Computed values

crystal; case; theory; result
gaseous BCl3(OH2); name: aquatrichloroboron; ωB97M-V//ωB97X-D3(BJ); "Cl 3p contribution to the orbital from which the electron is removed in vertical ionisation 100 %; RMS radius of the vertically ionized orbital 2.1 angstrom"
gaseous CuCl(N2); name: chloro(dinitrogen)copper; ωB97M-V//ωB97X-D3(BJ); "Cl 3p contribution to the orbital from which the electron is removed in vertical ionisation 71 %; Cu 3d contribution to the orbital from which the electron is removed in vertical ionisation 26 %; RMS radius of the vertically ionized orbital 1.5 angstrom"
gaseous GaCl3(NMe3); name: trichloro(trimethylamine)gallium; ωB97M-V//ωB97X-D3(BJ); "Cl 3p contribution to the orbital from which the electron is removed in vertical ionisation 99 %; RMS radius of the vertically ionized orbital 2.4 angstrom"
gaseous SiHF2Cl; name: chlorodifluorosilane; ωB97M-V//ωB97X-D3(BJ); "Cl 3p contribution to the orbital from which the electron is removed in vertical ionisation 80 %; H 1s contribution to the orbital from which the electron is removed in vertical ionisation 13 %; RMS radius of the vertically ionized orbital 1.5 angstrom"
gaseous [LiCl]2; name: lithium chloride dimer; ωB97M-V//ωB97X-D3(BJ); "Cl 3p contribution to the orbital from which the electron is removed in vertical ionisation 100 %; RMS radius of the vertically ionized orbital 2.1 angstrom"
gaseous CdCl2; name: cadmium dichloride; ωB97M-V//ωB97X-D3(BJ); "Cl 3p contribution to the orbital from which the electron is removed in vertical ionisation 97 %; RMS radius of the vertically ionized orbital 2.5 angstrom"
gaseous AlCl3(CO); name: carbonyltrichloroaluminium; ωB97M-V//ωB97X-D3(BJ); "Cl 3p contribution to the orbital from which the electron is removed in vertical ionisation 100 %; RMS radius of the vertically ionized orbital 2.3 angstrom"